Relaxed structures from a DFT study of Sc on Si's site next to interstitial C in SiC (P63mc); 4H polytype, on the Si site with 4 C at 1.88 to 1.89 Å and the C site with 4 Si at 1.89 Å

They can include metastable forms, forms that only their symmetry keeps from distorting, and reference structures, such as a clean host or a free molecule. Many lattices were held, and may come from another functional. Learned potentials proposed many of the starting structures, and made any amorphous part.

A supercell with the defect (81 C, 1 Sc and 79 Si atoms, charge -1), relaxed in r2SCAN:
161
Lattice="-6.1558 10.6622 0 7.6948 -2.6655 -10.0772 -12.3116 -5.3311 0" pbc="T T T"
Si -4.598 -7.973 -10.052
Si -6.155 -5.33 -10.074
Si 4.619 -2.664 -10.074
Si -6.142 0 -10.073
Si -7.679 2.672 -10.072
Si -1.543 2.659 -10.071
Si 1.541 2.666 -10.075
Si -3.084 5.329 -10.07
Si -1.539 -2.662 -10.03
Si -9.2 0.002 -10.049
C -3.085 -5.361 -8.222
C -6.157 -5.33 -8.187
C -7.706 -2.663 -8.192
C -4.653 -2.655 -8.227
C 1.559 -2.656 -8.211
C 4.624 -2.665 -8.19
C -9.221 0.001 -8.174
C -6.156 -0.001 -8.186
C -3.099 0.01 -8.216
C 0.017 0.016 -8.21
C 3.078 0.002 -8.189
C -10.768 2.666 -8.178
C -7.691 2.665 -8.187
C -4.62 2.663 -8.193
C -1.543 2.661 -8.184
C 1.539 2.673 -8.19
C -6.156 5.308 -8.216
C -3.081 5.33 -8.184
C 0.004 5.33 -8.213
C -1.548 -2.668 -8.106
Si -6.174 -3.553 -7.553
Si -3.173 -3.605 -7.585
Si 0.064 -3.595 -7.57
Si -4.618 -0.894 -7.562
Si 1.536 -0.889 -7.556
Si 4.615 -0.889 -7.556
Si -1.543 -0.811 -7.569
Si -9.228 1.781 -7.551
Si -6.155 1.776 -7.554
Si -3.088 1.776 -7.551
Si 3.07 1.78 -7.556
Si -7.698 4.446 -7.562
Si -4.621 4.434 -7.551
Si -1.538 4.442 -7.562
Si 1.541 4.448 -7.562
Si 0.004 7.102 -7.563
Si -4.623 -6.226 -7.546
Si -7.691 -0.892 -7.549
Si 0.004 1.784 -7.546
Si -3.07 7.111 -7.548
C -3.393 -3.734 -5.803
C -1.546 -0.597 -5.762
C -5.908 6.96 -5.762
C -7.705 -6.226 -5.665
C -9.26 -3.552 -5.662
C -6.238 -3.555 -5.665
C -10.765 -0.87 -5.667
C -7.7 -0.889 -5.656
C -4.622 -0.901 -5.665
C 1.532 -0.89 -5.66
C -12.305 1.752 -5.671
C -9.227 1.778 -5.66
C -6.161 1.773 -5.659
C -3.108 1.802 -5.658
C 0.022 1.819 -5.655
C -10.815 4.377 -5.661
C -7.706 4.448 -5.666
C -4.608 4.406 -5.658
C -1.539 4.439 -5.666
C -3.031 7.113 -5.658
Sc -1.573 -2.683 -5.386
Si -4.677 -2.705 -5.058
Si -3.083 0.028 -5.052
Si -9.297 5.303 -5.057
Si -6.133 5.315 -5.053
Si -6.17 -5.337 -5.049
Si -7.734 -2.666 -5.036
Si -10.773 -2.638 -5.04
Si -9.229 0.01 -5.039
Si -6.156 -0.005 -5.038
Si -0.001 0.025 -5.034
Si 3.07 -0.002 -5.043
Si -10.783 2.632 -5.04
Si -13.825 2.659 -5.047
Si -7.694 2.673 -5.039
Si -4.62 2.663 -5.037
Si -1.544 2.661 -5.046
Si -3.08 5.332 -5.048
Si -0.004 5.321 -5.043
Si -4.595 7.986 -5.034
C -0.825 -2.255 -3.466
C -8.142 7.739 -3.269
C -9.216 -5.321 -3.151
C -4.719 -2.686 -3.156
C -12.316 -0.01 -3.151
C -13.797 2.66 -3.159
C -1.547 2.66 -3.152
C -12.322 5.321 -3.158
C -9.3 5.253 -3.155
C -3.083 5.328 -3.154
C -7.728 -2.659 -3.144
C -10.755 -2.614 -3.149
C -9.226 0.015 -3.148
C -6.159 0.001 -3.145
C -3.071 -0.024 -3.148
C 0.073 0.128 -3.133
C -10.774 2.63 -3.148
C -7.69 2.668 -3.147
C -4.619 2.664 -3.147
C -6.17 5.351 -3.15
C -4.465 7.998 -3.133
Si -10.721 -4.368 -2.517
Si -7.689 -4.438 -2.525
Si -12.319 -1.78 -2.522
Si -6.2 -1.778 -2.518
Si -3.214 -1.806 -2.513
Si -9.234 -1.747 -2.508
Si -13.851 0.887 -2.529
Si -10.774 0.872 -2.512
Si -7.691 0.896 -2.512
Si -4.61 0.886 -2.52
Si -1.528 0.885 -2.508
Si -12.289 3.547 -2.525
Si -9.251 3.514 -2.519
Si -15.293 3.56 -2.514
Si -6.151 3.563 -2.52
Si -3.079 3.553 -2.523
Si -7.784 6.117 -2.513
Si -10.797 6.203 -2.522
Si -4.611 6.232 -2.51
Si -5.807 9.084 -2.407
C -10.751 -4.434 -0.628
C -12.313 -1.779 -0.63
C -9.231 -1.764 -0.61
C -6.16 -1.773 -0.624
C -13.857 0.894 -0.638
C -10.771 0.881 -0.614
C -7.696 0.89 -0.612
C -4.61 0.893 -0.629
C -1.531 0.886 -0.614
C -9.233 3.546 -0.625
C -15.362 3.562 -0.617
C -12.306 3.556 -0.634
C -6.148 3.558 -0.629
C -3.075 3.556 -0.625
C -13.842 6.22 -0.634
C -10.772 6.218 -0.623
C -7.694 6.206 -0.627
C -4.616 6.228 -0.616
C -9.244 8.891 -0.626
C -6.102 8.913 -0.58
Si -10.769 -2.666 -0.008
Si -7.694 -2.67 -0.006
Si -12.325 0.003 -0.015
Si -6.148 0.005 -0.005
Si -10.778 2.666 -0.007
Si -7.686 2.671 -0.004
Si -4.615 2.668 0
Si -12.309 5.33 0
Si -3.079 5.333 -0.001
Si -7.686 7.999 -0.039
